Simulation summary

Compound	System	Theory	Remark	Core-level Al 2p3/2 binding energy (from the vacuum level of the adsorbate-free surface, calibrated to one measured line) [eV]
Al2O3 (amorphous, 7.2 surface F per nm²)	surface Al atom (bonded to 6 O; 5.5 Å below the adsorbate-free surface's top heavy atom) beside reacted XeF2 (split into Xe (with no bond to the surface) and 2 × F (on Al)), coverage 0.90 per nm²	HSE06 ΔSCF on r2SCAN+rVV10 geometries	its lab check passed, but had no case like this; one small patch, and a learned potential made the glass; the surface is metastable, as it has a lower form; its calibration, in a metal, may not carry over; other products may be lower	80.89